DFT results

Crystal; Space group; Case; Method; Bulk modulus K [GPa]
rhombohedral Cu3Ag3In2; R-3m; 1/1 SL; MACE-MPA-0 (machine-learned potential); 88
hexagonal V2CoNiSi2; P-6m2; 1/1 SL; PET-OMat-S (machine-learned potential); 201
monoclinic CoPdSi2; P21/m; 1/1 SL; MACE-MPA-0 (machine-learned potential); 164
Ti3Pb; Pm-3n; -; MACE-MPA-0 (machine-learned potential); 106
tetragonal CoAlSi; P4/nmm; -; PET-OMat-S (machine-learned potential); 144
rhombohedral Sc4SbAsS2; R-3m; 1/1 SL; PET-OMat-S (machine-learned potential); 82
rhombohedral CsRbKCu3AsP; R3m; 1/1 SL; DFT (PBEsol); 24
orthorhombic ordered Pb2CdSe1.5S1.5; Pmmm; 1/1 SL; DFT (PBEsol); 61
orthorhombic MoPdPt; Cmmm; 1/1 SL; SevenNet-l3i5 (machine-learned potential); 218
hexagonal Mo2AlN; P-6m2; -; PET-MAD-S 1.6 (machine-learned potential); 198
LaAuAlGa2; Imm2; -; MACE-MPA-0 (machine-learned potential); 78
tetragonal Ta4FeCo; I422; -; MACE-MPA-0 (machine-learned potential); 241